ωB97X-D3(BJ) predicts that gaseous Si(iBu)Cl3⁻ (doublet, anion of: trichloro(isobutyl)silane) has a largest Cl-Si-Cl angle of 158 degrees.